Simulation summary

| compound | space group | system | method | remark | result |
|---|---|---|---|---|---|
| slab model of the monoclinic Hf0.5Zr0.5O2 (111) surface (P21/c, free-standing, 3 cation layers) | - | alternating Hf/Zr layers, coverage of 4 H2O per 49 Å² surface cell on each side | HSE06 on r²SCAN+rVV10 geometries | not checked against measurements | energy above the monoclinic bulk (space group P21/c), with H2O referenced to the free molecule at 0 K -41.4 meV per cation |
| ZrSi | Cmcm | interstitial Si, in an open site, not as a dumbbell, lowest such form found | RPBE + dilute-defect thermodynamics with r²SCAN vibrations | not checked against measurements | lg cd at thermal equilibrium, 400 °C, stoichiometric material, cd per lattice site -30.1; log10 ceq (per lattice site) at 400 °C, Si-rich by 0.2 at.% -21.7; log10 ceq (per lattice site) at 400 °C, Zr-rich by 0.2 at.% -43.0 |
| Si-terminated CoSi2(111) with one Si atom in the surface plane replaced by P | - | - | RPBE on rescaled rev-vdW-DF2 geometries | the same calculation in rev-vdW-DF2 missed its lab check on pure metals; the thin clean slab is slightly more stable with its upper planes slid | substitutional impurity formation energy (μ_P set by gaseous PH3 minus 3/2 H2, μ_Si by bulk solid Si) -0.53 eV; E_segr from a like site at 6.1 Å depth to this site (negative if exothermic) -0.79 eV |
| Mo(110) under a methylated silica monolayer that faces it with 4 metal-bound oxygens per Si8O12 cell | - | low-k model surface | rev-vdW-DF2 | not checked against measurements; an idealized interface | energy gained as the hydroxylated monolayer bonds to the metal and releases H2 (positive if favorable) 1.083 J/m² |
| C₃≡Si• centre near the nitrided SiO2/4H-SiC interfaces on the polar faces | - | 0.7 Å into the 4H-SiC from interface 1, the Si face, (0001), of 4H-SiC against nitrided SiO2, total charge 0, reaction: Si• + HF → Si-F + H | HSE06 + transition-state theory with a kT/h prefactor | one path at one site in one model; the products have a lower arrangement; not checked against measurements | log10 of the reverse-reaction rate per second with zero-point vibrational energy correction, 125 °C -0.5; log10 of the reverse-reaction rate per second with zero-point vibrational energy correction, 400 °C 5.2 |
| adsorbed MoI4 on Mo(321) | - | - | detailed balance with unit sticking on rev-vdW-DF2 | this method missed its lab check on binding energies; some starts fell apart, so it may be short-lived | log10 k_des(200 °C) in s⁻¹ -54.2; log10 k_des(300 °C) in s⁻¹ -41.6; log10 k_des(400 °C) in s⁻¹ -32.7 |
| gas-phase reaction Mg(SH)2 → Mg(SH) + SH | - | - | PBE0-D3(BJ) | not checked against measurements | bond dissociation energy at 298 K (as an enthalpy) 335.7 kJ mol⁻¹; reaction entropy change at 298 K, 1 bar 134 J/(mol K) |
| amorphous In-Ga oxide (In:Ga = 2:1) | - | O atom (bonded to 1 In and 2 Ga; 2.54 Å from the defect) at interstitial H (charge -1; as H on metal; nearest metals In at 1.9 Å, Ga at 2.4 Å, In at 2.6 Å, Ga at 2.9 Å and In at 3.0 Å) | LAK on r²SCAN geometries | such values missed their lab check; a learned potential made the glass; usually not the lowest form at this charge | ¹⁷O C_Q 5.37 MHz |